DFT results

reaction Mo(N(CH3)2)4(g) + 16 H2O(g) → Mo(s) + 8 CO2(g) + 28 H2(g) + 2 N2(g) by ωB97M(2) with measured sublimation enthalpies (remark: the same calculation in ωB97M-V missed its lab check) => reaction enthalpy at 298 K 6.45 eV